Simulation summary

According to EAM (force field), Co₂Cu₂Al(110) [Imm2, orthorhombic] (8.3 Å thick) has a surface formation energy of 1.55 J m-2. At the PET-OMat-S (machine-learned potential) level, the (100) surface of SiGeO4 [P-421m] (6.5 Å film) shows a surface formation energy of 0.87 J m-2. According to vdW-DF-cx, the (010) surface of TiGeO4 [Cmmm] (16.1 Å film) (remark: doubtful: it includes the strain energy of another functional's geometry) has a surface formation energy of 1.26 J m-2. According to DFT-PBE, MgMn₂Ir(100) [Ama2, orthorhombic] (4.5 Å thick) (remark: not the ground state) has a surface formation energy of 1.34 J m-2. At the DFT-PBEsol level, the (001) surface of CdBiS2Cl [Pnma] (18.8 Å film) shows a surface formation energy of 0.47 J m-2. At the DFT-PBEsol level, KNaH₂(110) [P4/mmm, tetragonal] (12.8 Å thick) (remark: doubtful: it includes the strain energy of another functional's geometry) shows a surface formation energy of 0.10 J m-2. According to MACE-MPA-0 (machine-learned potential), the (010) surface of TiTaAl6 [C2/m] (5.7 Å film) has a surface formation energy of 1.90 J m-2. At the RPBE level, KMgAs(100) [P4/nmm, tetragonal] (11.4 Å thick) (remark: doubtful: it includes the strain energy of another functional's geometry) shows a surface formation energy of 0.51 J m-2. According to WC, the (001) face of altaite (PbTe) (12.9 Å thick) (remark: doubtful: it includes the strain energy of another functional's geometry) has a surface formation energy of 0.24 J m-2. At the RPBE level, cotunnite-type CaH₂(010) [Pnma, orthorhombic] (3.5 Å thick) (remark: doubtful: it includes the strain energy of another functional's geometry) shows a surface formation energy of 0.44 J m-2. At the DFT-PBE level, t-HfO₂(100) (9.0 Å thick) shows a surface formation energy of 1.44 J m-2. At the DFT-r2SCAN level, the (001) surface of OsSbS [P21/c] (11.6 Å film) (remark: doubtful: it includes the strain energy of another functional's geometry) shows a surface formation energy of 1.35 J m-2. According to PET-OMAD-S (machine-learned potential), LuScSbBi(112̄0) [R3m, rhombohedral] (4.3 Å thick) has a surface formation energy of 0.78 J m-2. According to DFT-PBEsol, the (11-20) surface of ScInN2 [P3m1] (7.1 Å film) has a surface formation energy of 1.54 J m-2. According to PET-OMAD-S (machine-learned potential), AuInSe₂(112̄0) [R3m, rhombohedral] (8.6 Å thick) has a surface formation energy of 0.12 J m-2. At the SevenNet-0 (machine-learned potential) level, L12 LaPd₃(111) (7.2 Å thick) shows a surface formation energy of 0.94 J m-2. At the DFT-PBEsol level, IrNiGeSi(010) [Pmc2₁, orthorhombic] (11.8 Å thick) shows a surface formation energy of 2.74 J m-2. At the DFT-PBEsol level, the (110) surface of B2 NiAl [Pm-3m] (4.0 Å film) shows a surface formation energy of 1.87 J m-2. According to SevenNet-l3i5 (machine-learned potential), Ti₃CuAl₂(001) [P2/m, monoclinic] (20.4 Å thick) has a surface formation energy of 1.40 J m-2. At the PET-OMat-S (machine-learned potential) level, the (100) surface of InAgTe2 [P-421m] (14.7 Å film) shows a surface formation energy of -0.07 J m-2. According to PET-MAD-S 1.6 (machine-learned potential), the (11-20) surface of NaMoSO [R3m] (6.1 Å film) (remark: doubtful: the cells may differ in a second way, such as a distortion that only some of them made, so their differences needn't come from the stated change) has a surface formation energy of 0.38 J m-2. According to DFT-PBEsol, In₂Al₃P₄As(112̄0) [R3m, rhombohedral] (8.0 Å thick) has a surface formation energy of 0.77 J m-2. According to WC, β-GaAlO₃(100) (17.7 Å thick) (remark: doubtful: it includes the strain energy of another functional's geometry) has a surface formation energy of 0.92 J m-2. At the PET-OMAD-S (machine-learned potential) level, TiSnS₄(110) [Imma, orthorhombic] (5.0 Å thick) shows a surface formation energy of 0.35 J m-2. According to DFT (LDA), In₂GaAs₂Sb(010) [Imm2, orthorhombic] (6.4 Å thick) (remark: doubtful: it includes the strain energy of another functional's geometry) has a surface formation energy of 0.71 J m-2. At the MACE-MPA-0 (machine-learned potential) level, the (100) surface of IrO2 [P42/mnm] (9.0 Å film) shows a surface formation energy of 1.73 J m-2. According to PET-MAD-S 1.6 (machine-learned potential), MgZn₃O₄(112̄0) [P3m1, trigonal] (8.1 Å thick) has a surface formation energy of 1.26 J m-2. At the DFT-PBE level, the (110) surface of Ta2WRu [P4/mmm] (11.2 Å film) (remark: doubtful: it includes the strain energy of another functional's geometry) shows a surface formation energy of 2.78 J m-2. At the DFT-PBEsol level, TiAu₄(001) [I4/m, tetragonal] (4.0 Å thick) shows a surface formation energy of 1.63 J m-2. According to optB88-vdW, Nb₃CN₂(010) [Immm, orthorhombic] (6.6 Å thick) (remark: doubtful: it includes the strain energy of another functional's geometry) has a surface formation energy of 1.70 J m-2. According to Stillinger-Weber (force field), Zn₅Se₂Te₃(112̄0) [R3m, rhombohedral] (8.5 Å thick) has a surface formation energy of 0.76 J m-2. At the DFT-PBE level, the (11-20) surface of BaHfN2 [R3m] (5.5 Å film) (remark: doubtful: it includes the strain energy of another functional's geometry) shows a surface formation energy of 0.79 J m-2.